Simulation summary

According to HSE06 ΔSCF on r2SCAN+rVV10 geometries, a C atom (in C4H12NOSi; bonded to 3 H and Si) of the adsorbed product of the step O-SiMe2(NMe2)* + N2O → O-SiMe(NMe2)(OMe)* + N2 (earlier: SiMe2(NMe2)2 binds at O-H and loses NMe2 as HNMe2) on α-cristobalite SiO2 (101) with silanol number αOH = 4.9 nm⁻² (single silanols) (surface coverage 0.61 nm⁻²) (remark: not checked against measurements; the product may have lower forms) has a core-level C 1s binding-energy shift (relative to C bonded to 3 H and Si in gaseous SiMe2(NMe2)2) of 0.83 eV. At the PBEsol ΔSCF on r2SCAN+rVV10 geometries level, a C atom (in C6H5CoO; bonded to O and Co, and to 3 Ru of the surface) of reacted CoCp(CO)2 (split into C6H5CoO (on Ru) and CO (on Ru)) on adsorbate-free Ru(0001) (surface coverage 0.99 nm⁻²) (remark: not checked against measurements; other products may be lower) shows a core-level C 1s binding-energy shift (relative to C bonded to O and Co in gaseous CoCp(CO)2, after adding the adsorbate-free surface's work function) of -2.28 eV.